First-principles data

crystal	space group	theory	number of electrons in occupied 4d states per Ag atom	centroid of the occupied Ag 4d PDOS (E_VBM = 0) [eV]	number of electrons in occupied 4d states per Mo atom	centroid of the occupied Mo 4d PDOS (E_VBM = 0) [eV]	number of electrons in occupied 3p states per Cl atom	centroid of the occupied Cl 3p PDOS (E_VBM = 0) [eV]
CaAgMoCl6	P-31c	r2SCAN+U+rVV10	9.9	-1.60	4.5	-2.89	5.6	-2.70